Calculated properties

- orthorhombic Ba2Pd5In4 (001) surface (space group Fmmm, No. 69), top layer 2 Pd, then Ba and, on the other side, top layer Ba, then 2 In: r²SCAN mean surface energy 0.96 J/m², mean tensile surface stress averaged over directions 0.7 N/m
- GaGeTe (space group R-3m), I on Te's site: r²SCAN+rVV10 with HSE06 band edges zero phonon line (hole capture at charge -1) 0.61 eV, relaxation energy (hole capture at charge -1) 0.34 eV, mean phonon energy (hole capture at charge -1) 15 meV, lower bound on the Huang Rhys factor (hole capture at charge -1) 22.7, classical barrier to nonradiative capture (hole capture at charge -1) 0.05 eV